| Compound | Symmetry | Case | Theory | Remark | Result |
|---|---|---|---|---|---|
| a free-standing (01-12) film of 8 cation layers cut from α (corundum, R-3c) Ga2O3 | - | indexed on a 5.0 × 5.0 × 13.4 Å cell, with 3 H2O taken up on each face per 27 Å² cell | PBEsol on r²SCAN+rVV10 geometries | not checked against measurements | energy relative to the bulk β (C2/m) phase and free H2O at 0 K -128.7 meV per cation; energy of the crystal that it was cut from relative to the bulk β (C2/m) phase 24.7 meV per cation |
| SiC | P63mc | I1 stacking fault on (0001) | LDA on r²SCAN geometries | not checked against measurements | fault energy per unit area -26.2 mJ/m² |
| CH2CH(CH2)O* + O* -> CH2CH(CH)O* + OH* on Ir (111) | - | - | r²SCAN+rVV10//rev-vdW-DF2 | the same calculation in rev-vdW-DF2 missed its lab check | ΔE‡ from the separately adsorbed reactants 1.41 eV |
| Si(111), with one H on each top Si atom | - | etch step (*Si)GeH2(OH) + H2O(g) → *SiH + GeH2(OH)2(g) (H2O breaking the last Ge-Si back bond), 1.15 nm² cell | transition-state theory on HSE06-D3(BJ)//r²SCAN+rVV10 with a CCSD(T) cluster correction | r2SCAN+rVV10 missed its lab check on barriers; the reference surface relaxed to a lower form | log10 of the forward rate per vacant site (s⁻¹) from the gas at a reactant partial pressure of 1 Torr and 25 °C -26.1; log10 of the forward rate per vacant site (s⁻¹) from the gas at a reactant partial pressure of 1 Torr and 250 °C -13.9; log10 of the forward rate per vacant site (s⁻¹) from the gas at a reactant partial pressure of 1 Torr and 600 °C -7.3; log10(k/s⁻¹) for barrier crossing from the adsorbed state at 25 °C -21.3; log10(k/s⁻¹) for barrier crossing from the adsorbed state at 250 °C -7.3; log10(k/s⁻¹) for barrier crossing from the adsorbed state at 600 °C 0.1 |
| a-InGaZnO4 | - | O atom (bonded to 2 In and 2 Ga; 2.55 Å from the defect) at an O vacancy holding two H (charge 0; as two H on metals; the missing O was bonded to 3 In and 1 Zn; nearest metals In at 1.8 Å, Zn at 2.0 Å, In at 2.2 Å, In at 2.6 Å and Ga at 3.5 Å) | LAK on r²SCAN geometries | such values missed their lab check; a learned potential made the glass; includes a lasting rearrangement of the glass | C_Q (e²qQ/h) of ¹⁷O -0.91 MHz |
| gaseous [Hf(OiPr)4]2 | - | - | PBE0-D3(BJ) | - | r_min(Hf–O), centre to ligand 1.925 Å; d_max(Hf-O), center to ligand 2.205 Å; IAO net atomic charge on the central hafnium atom 1.55 e; QTAIM atomic charge q(Hf) at the central atom 2.71 e; distance between the two central atoms 3.513 Å |
| gaseous Co(CO)(OH2) | - | name: aqua(carbonyl)cobalt | ωB97M-V//ωB97X-D3(BJ) | not checked against measurements | first adiabatic ionization energy 5.88 eV |
| Si2Cl6 adsorption on the bare alpha-quartz SiO2(0001) slab capped by siloxane bridges | - | coverage 0.70 × 10¹⁴ cm⁻², molecular state | HSE06-D3//r²SCAN+rVV10 | not checked against measurements | adsorption energy E_ads (negative = exothermic) -0.62 eV |
| single H substituting for one O in amorphous Ga–Zn oxide of composition Ga:Zn = 5:1 | - | one H–Zn bond (1.64 Å) and one H–Ga bond (1.76 Å), first O neighbour of H at 2.29 Å, defect in the -1 charge state | r2SCAN | a learned potential made the glass; this method's wavenumbers just missed their lab check | highest harmonic wavenumber of H 1747 cm-1; Bader charge of the hydrogen atom -0.47 e |
| Al7BN8 | Cm | Sb on B's site, an ordered alloy, in the growth that favours it most, with chemical potentials relative to the elements of 0 eV for Sb and -1.72 eV for B | r²SCAN with HSE06 band edges | the host itself is unstable; the chemical potentials are unsure; not converged with the cell's size; not checked against measurements | charge-state +2 formation energy (EF at the VB maximum) -3.34 eV; charge-state +1 formation energy (EF at the VB maximum) -0.65 eV; charge-state 0 formation energy (EF at the VB maximum) 2.09 eV; charge-state -1 formation energy (EF at the VB maximum) 6.40 eV; charge-state -2 formation energy (EF at the VB maximum) 10.43 eV; formation energy with the Fermi level at midgap 1.75 eV |
| Sm-type Li | - | r2SCAN lattice parameters and atomic positions | r²SCAN + Boltzmann transport with a constant mean free path | this method missed its lab check | 1/(e·abs(mean RH)) at 295 K 5.91 ×10²² cm⁻³; Hall mobility per nm of mean free path at 295 K 1.08 cm²/(V s) |
| N-doped (20-21)[1-210] symmetric tilt GB in hcp Ru | - | Γ = 1/0.72 atoms/nm² | RPBE | the same calculation in r2SCAN missed its lab check | segregation energy from interstitial solution in bulk ruthenium to the energetically most favourable site (negative if bound) -1.16 eV |
| Σ5 (001) twist grain boundary in bcc Ta | - | - | r2SCAN | - | r_max of interstitial sites (site centre to nearest nucleus) 2.12 Å |
| Rh | Fm-3m | under a constant hydrostatic pressure of 8 GPa, in tension along [111], other stresses relaxed, stress and strain counted from the hydrostatic state | PBEsol | - | true tensile stress at 1% strain 5.56 GPa; true tensile stress at 2.5% strain 13.2 GPa; true tensile stress at 5% strain 24.0 GPa; true tensile stress at 7.5% strain 32.6 GPa |
| perovskite BaZrO3 with 2 Ca for Ba in 8 formula units | - | one quasi-random cell, stress-free, space group Pmm2, pseudocubic axes a ≤ b ≤ c | PBEsol | the same calculation in r2SCAN+rVV10 missed its lab check; the perovskite cell's tilts and polarity may come from its cation order; the cell is polar, so this may be a frozen ferroelectric's response | a-axis soft-mode frequency 57 cm-1; frequency of the b-polarised soft phonon 135 cm-1; soft-mode frequency ωs in the c direction 80 cm-1; soft-mode fraction of the ionic dielectric constant along a 0.30; proportion of the ionic dielectric response along b arising from the soft phonon 0.22; c-axis soft-mode contribution normalized to the c-axis ionic dielectric constant 0.22 |
| single gas-phase pair of neutral V and Ba atoms | - | collision treated classically, repulsive wall only, lowest state found, as a function of relative translational energy | scalar-relativistic LDA | not checked against measurements | MTCS at 100 eV 4.50 Å²; MTCS at 300 eV 2.80 Å²; MTCS at 1000 eV 1.48 Å²; MTCS at 3000 eV 0.772 Å² |